DFT results

* CoGaAl2 in Cmcm: HSE bulk modulus B 116 GPa
* GaPO4 in P6222: HSE (remark: doubtful) orientationally averaged effective hole mass (harmonic average) 3.258 m_0